ωB97M-V//ωB97X-D3(BJ) run on the gas-phase dissociative ionization e⁻ + HtBu-amd → (CH3)3CNHC(CH2)NC(CH3)3 + H⁺ + 2 e⁻, parent molecule: N,N'-di-tert-butylacetamidine finished: thermochemical threshold at 0 K = 17.55 eV
r2SCAN + Boltzmann transport with a constant mean free path run on monoclinic PtIn (C2/m), r2SCAN-optimized geometry with lattice parameters b < c < a (remark: this method missed its lab check; the bands' parts of the mean Hall coefficient nearly cancel, so unequal scattering could change even its sign; so anisotropic that a polycrystal's value can lie far from the mean) finished: ordinary Hall effect (OHE) coefficient averaged over orientations at 295 K (weak field, negative for electrons) = 0.086 ×10⁻¹⁰ m³/C
TASK run on amorphous InGaZnO4 of low density (5.53 g/cm³) (remark: a learned potential made the glass; not checked against measurements) finished: average electron effective mass = 0.314 m_0
PBEsol ΔSCF on r2SCAN+rVV10 geometries run on hydroxylated α-Al2O3(0001), with 15.3 bridging OH per nm², Al atom (in C2H6AlO3; bonded to 2 C and O, and to 2 O of the surface) of the adsorbed product of the step O-AlMe2* + O3 → O-AlMe(CH2-OOOH)* (earlier: AlMe3 monomer binds at O-H and loses Me as CH4), coverage 0.73 per nm² (remark: not checked against measurements; the product may have lower forms) finished: Al 2p3/2 CLS (ref. Al bonded to 3 C in TMAl gas) = -2.18 eV
LAK on r2SCAN geometries run on P6_3mc GaN with a substitutional Zn_Ga concentration of 6.1×10²⁰ cm⁻³ (1.39% of Ga sites), neutral dopants in a periodic supercell, undoped r2SCAN lattice parameters, without SOC (remark: not checked against measurements) finished: energy difference between the valence band edge and the Fermi level (Ev − EF) = 0.072 eV, EC − EF = 2.705 eV
HSE06 on r2SCAN+rVV10 geometries run on Al0.75Sc0.25N (wurtzite), Ga content 16.7% of cation sites, (0001) film biaxially strained by -1%, one Al28Sc12Ga8N48 SQS, P reversal in 48 f.u., lowest path found, path unconstrained (remark: not checked against measurements) finished: activation barrier for ferroelectric switching = 82.6 meV per formula unit
B2GP-PLYP-D3(BJ)//ωB97X-D3(BJ) run on O-atom loss on electron ionization of gaseous RuOBr3 (products: RuBr3⁺ + O + 2 e⁻) (remark: not checked against measurements; a ground state's spin is unsure) finished: thermochemical threshold at 0 K = 13.58 eV
r2SCAN with HSE06 band edges run on CaF2 (Fm-3m), H on F's site (remark: the host's gap may be too narrow; the carriers probably lie mostly on the host's atoms) finished: (0/2+) thermodynamic transition level above the valence band edge = 4.40 eV, (0/2+) thermodynamic transition level below the conduction band edge = 5.05 eV